the reaction CH3CH2I* → CH3CHI* + H* on Ru(0001) precovered with 1.3 PhEt per nm², 1.59 nm² cell, PhEt: ethylbenzene | harmonic transition-state theory on RPBE//rev-vdW-DF2 (remark: any barrier to entering the layer is left out; further bonds break past the saddle) | log₁₀ of the reaction probability per gas-surface collision at 300 °C, without blocking by the layer: -15.1
HCOOH* → HCO* + OH* on CH$_{2}$CHCH$_{2}$/Mo(110) (CH$_{2}$CHCH$_{2}$ precoverage = 2.7 nm⁻²), 1.12 nm² cell | harmonic transition-state theory on r2SCAN+rVV10//rev-vdW-DF2 (remark: the same calculation in rev-vdW-DF2 missed its lab check on clean surfaces' barriers; any barrier to entering the layer is left out) | log₁₀ of the reaction probability per gas-surface collision at 300 °C, without blocking by the layer: 0.0
RhH(CO)$_{4}$(ads) → Rh(CO)$_{4}$(ads) + H(ads) on Rh(111) at a H precoverage of 9.9 nm⁻², 1.01 nm² cell | harmonic transition-state theory on r2SCAN+rVV10//rev-vdW-DF2 (remark: the same calculation in rev-vdW-DF2 missed its lab check on clean surfaces' barriers; the slab's lower magnetic state isn't used; may be too fast, as any rise to the separated fragments isn't counted) | log₁₀ of the reaction probability per gas-surface collision at 300 °C, without blocking by the layer: 0.0
Ir(CH$_{2}$CHCH$_{2}$)$_{3}$* dissociation to Ir(CH$_{2}$CHCH$_{2}$)$_{2}$(CH$_{2}$CCH$_{2}$)* + H* on CH$_{2}$CHCH$_{2}$/Ir(111) with 1.9 CH$_{2}$CHCH$_{2}$ species/nm², 1.61 nm² cell | harmonic transition-state theory on rev-vdW-DF2 (remark: this method missed its lab check on clean surfaces' barriers; any barrier to entering the layer is left out; may be too fast, as any rise to the separated fragments isn't counted) | log₁₀ of the reaction probability per gas-surface collision at 300 °C, without blocking by the layer: -0.1